First-principles data

When crystalline WZrN2 deposited on amorphous Al2O3, interfacial oxygen 2 nm⁻² is calculated with DFT-r2SCAN (remark: a learned potential made the glass), the work function Φ of the detached electrode is 5.110 eV and the rigid work of separation is 2.171 J m-2. When a-SiO2/largely crystalline HfO2 with a dipole layer of mixed oxide, 75% Ti plus 25% Be is calculated with r2SCAN with HSE06's opening (remark: a learned potential made the glass), the calculated energy gap of the slab is 4.239 eV. When tetragonal FePd (100)/α-SrTa2O6 (100) is calculated with r2SCAN+rVV10, the minimum distance across the interface d_min is 2.05 Å and the interface dipole potential step ΔV is 0.75 eV. When P4/mmm MnGa(001) on Cmcm YGe(001) is calculated with r2SCAN+rVV10, the work per unit area to separate the interface into two free surfaces is 2.25 J m-2 and the minimum distance across the interface d_min is 2.58 Å.